Computed values

[r2SCAN with HSE06 band edges] pyrite-type GeN₂, Ge vacancy defect: ZPL position for electron capture by a center of charge -3 = 2.04 eV, lattice relaxation energy for electron capture by the -3 charge state = 0.26 eV, average phonon energy ⟨ħω⟩ for electron trapping at a defect of charge -3 = 73 meV, lower limit of the Huang-Rhys parameter for electron capture at q = -3 = 3.5, classical electron capture barrier for charge state -3 = 3.11 eV, photoluminescence peak energy for radiative recombination of a conduction-band electron with the defect in charge state -3 = 1.78 eV
[DD-RSH-CAM] ordered Sn₀.₇₅Ge₀.₂₅O₂ [Immm, no. 71], Al atom occupying a Ge lattice site (remark: further charges may be stable): ZPL position for electron capture by a center of charge 0 = 2.38 eV, lattice relaxation energy for electron capture by the 0 charge state = 1.47 eV, average phonon energy ⟨ħω⟩ for electron trapping at a defect of charge 0 = 54 meV, lower limit of the Huang-Rhys parameter for electron capture at q = 0 = 27.5, classical electron capture barrier for charge state 0 = 0.14 eV, photoluminescence peak energy for radiative recombination of a conduction-band electron with the defect in charge state 0 = 0.91 eV
[r2SCAN+rVV10 with HSE06 band edges] ScSb₃Te₆ [R3̄m, no. 166], Sc vacancy defect: 0–0 transition energy for hole capture starting from charge state 0 = 0.64 eV, structural relaxation energy after a defect of charge 0 captures a hole = 0.26 eV, average phonon energy for hole capture in charge state 0 = 10 meV, lower limit of the Huang-Rhys parameter for hole capture at q = 0 = 24.5, ΔEb (classical, nonradiative hole capture, q = 0) = 0.15 eV, free-to-bound emission peak (radiative hole capture, initial q = 0) = 0.39 eV
[r2SCAN with HSE06 band edges] high-pressure clinoenstatite (magnesium metasilicate) [C2/c, no. 15], O self-interstitial: ZPL position for electron capture by a center of charge -1 = 3.63 eV, lattice relaxation energy for electron capture by the -1 charge state = 1.65 eV, photoluminescence peak energy for radiative recombination of a conduction-band electron with the defect in charge state -1 = 1.98 eV, full width at half maximum of the emission band at 300 K for electron capture at charge -1 = 0.91 eV
[r2SCAN with HSE06 band edges] niningerite (magnesium sulfide), Dy atom occupying a Mg lattice site (remark: further charges may be stable): 0–0 transition energy for hole capture starting from charge state 0 = 3.58 eV, structural relaxation energy after a defect of charge 0 captures a hole = 0.42 eV, average phonon energy for hole capture in charge state 0 = 42 meV, lower limit of the Huang-Rhys parameter for hole capture at q = 0 = 9.9, ΔEb (classical, nonradiative hole capture, q = 0) = 5.99 eV, free-to-bound emission peak (radiative hole capture, initial q = 0) = 3.17 eV
[r2SCAN+rVV10 with HSE06 band edges] SbAsSe₃ [Pnma, no. 62], Se on the As site (remark: further charges may be stable): 0–0 transition energy for hole capture starting from charge state -1 = 0.48 eV, structural relaxation energy after a defect of charge -1 captures a hole = 0.22 eV, average phonon energy for hole capture in charge state -1 = 16 meV, lower limit of the Huang-Rhys parameter for hole capture at q = -1 = 13.7, ΔEb (classical, nonradiative hole capture, q = -1) = 0.07 eV, free-to-bound emission peak (radiative hole capture, initial q = -1) = 0.26 eV
[r2SCAN+rVV10 with HSE06 band edges] InAsS₄ [I4̄, no. 82], interstitial H (remark: further charges may be stable): 0–0 transition energy for hole capture starting from charge state -1 = 1.62 eV, structural relaxation energy after a defect of charge -1 captures a hole = 0.74 eV, free-to-bound emission peak (radiative hole capture, initial q = -1) = 0.89 eV, luminescence band width at 300 K for capture of a hole by the defect with charge -1 = 0.47 eV
[r2SCAN+rVV10 with HSE06 band edges] ordered Mg₀.₅Zn₀.₅Se [P4̄m2, no. 115], Zn vacancy defect: ZPL position for electron capture by a center of charge -1 = 1.46 eV, lattice relaxation energy for electron capture by the -1 charge state = 0.48 eV, average phonon energy ⟨ħω⟩ for electron trapping at a defect of charge -1 = 26 meV, lower limit of the Huang-Rhys parameter for electron capture at q = -1 = 18.2, classical electron capture barrier for charge state -1 = 0.50 eV, photoluminescence peak energy for radiative recombination of a conduction-band electron with the defect in charge state -1 = 0.98 eV